DFT results

At the PBE level, BaY2O4 in No. 63 shows a formation energy of -3.25 eV per atom.
According to r2SCAN, RaMo3Sb3 in No. 176 has a formation energy of -0.33 eV per atom.
According to r2SCAN, TiVFeSb in No. 216 has a formation energy of -0.08 eV per atom.
At the PBE level, AgCuF7 in Imma shows a formation energy of -1.02 eV per atom.
At the r²SCAN+rVV10 level, MnVOF3 in Pc shows a formation energy of -2.92 eV per atom.
At the r²SCAN+rVV10 level, FeCr(BO3)2 in No. 148 shows a formation energy of -2.37 eV per atom.
At the r2SCAN level, Cs2NaCrI6 in No. 164 shows a formation energy of -1.28 eV per atom.
At the r²SCAN+U level, Mn2Mo3O8 in No. 160 shows a formation energy of -1.87 eV per atom.